Computed values

r2SCAN meta-GGA gives Ti2Mn3Ga (P63/mmc) a shortest Mn–Mn distance of 2.41 Å, a shortest Mn–Ga bond length of 2.51 Å and a shortest Ti–Mn bond length of 2.90 Å.
r2SCAN meta-GGA gives Na2Al(CO3)(PO4) (P21/m) a shortest C–O bond length of 1.24 Å, a shortest P–O bond length of 1.53 Å, a shortest Al–O bond length of 1.85 Å and a shortest Na–O bond length of 2.23 Å.
r2SCAN meta-GGA predicts that Ni3Ge (Pmmn) has a shortest Ni–Ge bond length of 2.46 Å and a shortest Ni–Ni distance of 2.47 Å.
r2SCAN meta-GGA gives SrPdSn2Si (I4mm) a shortest Pd–Si bond length of 2.35 Å, a shortest Pd–Sn bond length of 2.71 Å and a shortest Sr–Si bond length of 3.43 Å.
r2SCAN meta-GGA gives Sc2CuGa9 (P4/mmm) a shortest Cu–Ga bond length of 2.72 Å, a shortest Ga–Ga distance of 2.72 Å and a shortest Sc–Ga bond length of 2.87 Å.
r2SCAN meta-GGA gives NaZnAlF6 (P-31c) a shortest Al–F bond length of 1.81 Å, a shortest Zn–F bond length of 2.03 Å and a shortest Na–F bond length of 2.32 Å.
r2SCAN+rVV10 gives Ba6HgTe3I2 (C2/m) a shortest Ba–Te bond length of 3.43 Å, a shortest Ba–Hg bond length of 3.45 Å and a shortest Ba–I bond length of 3.58 Å.
r2SCAN+rVV10 gives RbAuZrS3 (P21/m) a shortest Au–S bond length of 2.43 Å, a shortest Zr–S bond length of 2.54 Å and a shortest Rb–S bond length of 3.24 Å.
r2SCAN meta-GGA predicts that LaPdGa5 (P4/mmm) has a shortest Pd–Ga bond length of 2.60 Å, a shortest Ga–Ga distance of 2.70 Å and a shortest La–Ga bond length of 3.11 Å.
r2SCAN meta-GGA gives WNi2Pt6 (C2/m) a shortest Ni–Pt bond length of 2.64 Å, a shortest W–Pt bond length of 2.64 Å and a shortest Pt–Pt distance of 2.69 Å.
r2SCAN meta-GGA gives Fe4Ni5Pt2 (C2/m) a shortest Fe–Ni bond length of 2.36 Å and a shortest Fe–Pt bond length of 2.53 Å.
r2SCAN meta-GGA gives LaAg3Ga2 (Cmmm) a shortest Ag–Ga bond length of 2.74 Å, a shortest Ga–Ga distance of 2.74 Å and a shortest La–Ag bond length of 3.17 Å.
r2SCAN+U gives SrPu4O12 (C2/m) a shortest Pu–O bond length of 1.83 Å and a shortest Sr–O bond length of 2.56 Å.
r2SCAN meta-GGA predicts that CuAg2In2 (C2/c) has a shortest Cu–Cu distance of 2.66 Å, a shortest Cu–Ag bond length of 2.68 Å and a shortest Cu–In bond length of 2.76 Å.
r2SCAN+U+rVV10 predicts that KCdVBr6 (C2/c) has a shortest V–Br bond length of 2.54 Å, a shortest Cd–Br bond length of 2.75 Å and a shortest K–Br bond length of 3.21 Å.
r2SCAN meta-GGA predicts that CsK2MnH6 (I4/mmm) has a shortest Mn–H bond length of 1.65 Å, a shortest K–H bond length of 2.65 Å and a shortest Cs–H bond length of 2.97 Å.
r2SCAN meta-GGA gives Ba12MgAg6 (Im-3) a shortest Ag–Ag distance of 2.85 Å, a shortest Ba–Ag bond length of 3.33 Å and a shortest Ba–Mg bond length of 4.23 Å.
r2SCAN meta-GGA predicts that AgCrTaS4 (Imma) has a shortest Ag–S bond length of 2.45 Å, a shortest Cr–S bond length of 2.46 Å and a shortest Ta–S bond length of 2.46 Å.
r2SCAN meta-GGA gives Ba2InSi (Amm2) a shortest Si–Si distance of 2.48 Å, a shortest In–Si bond length of 2.79 Å, a shortest Ba–Si bond length of 3.44 Å and a shortest Ba–In bond length of 3.53 Å.
r2SCAN meta-GGA predicts that Ra3CaSn2O6 (P-3m1) has a shortest Sn–O bond length of 2.03 Å, a shortest Ca–O bond length of 2.33 Å and a shortest Ra–O bond length of 2.91 Å.
r2SCAN meta-GGA gives Zr5Pt3 (P63/mcm) a shortest Zr–Zr distance of 2.69 Å and a shortest Zr–Pt bond length of 2.87 Å.
r2SCAN meta-GGA predicts that Ba4CuIr2O9 (P1) has a shortest Ir–O bond length of 1.94 Å, a shortest Cu–O bond length of 1.99 Å and a shortest Ba–O bond length of 2.53 Å.
r2SCAN+rVV10 predicts that C12H20Ge2O2 (P21/c) has a shortest H–C bond length of 1.09 Å, a shortest C–O bond length of 1.23 Å, a shortest C–C distance of 1.35 Å and a shortest Ge–C bond length of 1.95 Å.
r2SCAN meta-GGA predicts that Ta4Rh3 (P6/mmm) has a shortest Ta–Ta distance of 2.45 Å, a shortest Rh–Rh distance of 2.57 Å and a shortest Ta–Rh bond length of 2.86 Å.
r2SCAN meta-GGA predicts that ScMgB4 (Immm) has a shortest B–B distance of 1.78 Å, a shortest Mg–B bond length of 2.48 Å and a shortest Sc–B bond length of 2.50 Å.
r2SCAN+rVV10 gives Rb4AgAuSb2 (C2/m) a shortest Au–Sb bond length of 2.66 Å, a shortest Ag–Sb bond length of 2.68 Å and a shortest Rb–Rb distance of 3.68 Å.
r2SCAN meta-GGA predicts that La2Pt4ZnSb3 (P-4m2) has a shortest Pt–Sb bond length of 2.59 Å, a shortest Pt–Zn bond length of 2.61 Å and a shortest La–Pt bond length of 3.44 Å.
r2SCAN meta-GGA predicts that Ba4Ru3NbO12 (R-3m) has a shortest Nb–O bond length of 1.99 Å, a shortest Ru–O bond length of 2.00 Å and a shortest Ba–O bond length of 2.78 Å.
r2SCAN+rVV10 predicts that Y5Bi3 (P63/mcm) has a shortest Y–Bi bond length of 3.10 Å and a shortest Y–Y distance of 3.19 Å.
r2SCAN meta-GGA predicts that LaUBe26 (F432) has a shortest Be–Be distance of 2.16 Å, a shortest U–Be bond length of 3.02 Å and a shortest La–Be bond length of 3.06 Å.
r2SCAN meta-GGA predicts that Ag6SbF12 (R-3) has a shortest Sb–F bond length of 1.90 Å and a shortest Ag–F bond length of 2.21 Å.
r2SCAN+rVV10 gives Ag3PuCl8 (C2/m) a shortest Ag–Cl bond length of 2.52 Å and a shortest Pu–Cl bond length of 2.61 Å.